compound  space group  system  functional  result
Sr2SiF8  C2/m  -  HSE06 hybrid DFT  lowest optical phonon at the zone centre (negative if imaginary) 81.75 cm⁻¹
SnIn2S  I-42d  +1.5% biaxial strain in the (001) plane, other dimensions held  r2SCAN meta-GGA  lowest optical phonon at the zone centre (negative if imaginary) 44.65 cm⁻¹
ordered SrAg4Zn0.5Hg0.5  P-6m2  -  r2SCAN meta-GGA  lowest optical phonon at the zone centre (negative if imaginary) 42.00 cm⁻¹
Al4N3P  P-43m  at 12 GPa  DFT (PBEsol)  lowest optical phonon at the zone centre (negative if imaginary) 232.8 cm⁻¹; mean lattice thermal conductivity at 300 K 79.60 W/(m K); mean lattice thermal conductivity at 300 K with a single isotope of each element 79.63 W/(m K)
Ru3Ti2Nb  P4/mmm  on the lattice of ZrTi2Ru3  DFT (PBEsol)  lowest optical phonon at the zone centre (negative if imaginary) 99.42 cm⁻¹
CdZnTe2  Pmc21  +4.5% shear strain between [100] and [001]  r2SCAN meta-GGA  lowest optical phonon at the zone centre (negative if imaginary) 31.25 cm⁻¹; mean electronic relative permittivity 7.548; long-wavelength refractive index (mean over directions) 2.747
Hg3SSeTe  Imm2  -  Stillinger-Weber (force field)  lowest optical phonon at the zone centre (negative if imaginary) 49.52 cm⁻¹
InSc4B2S  P-6m2  -  DFT (PBEsol)  lowest optical phonon at the zone centre (negative if imaginary) 64.37 cm⁻¹; resistivity from phonons at 300 K (in the basal plane) 43.22 μΩ cm; resistivity from phonons at 300 K (along c) 6277 μΩ cm; electron-phonon coupling constant λ 1.016; electrons' mean free path at 300 K 3.574 nm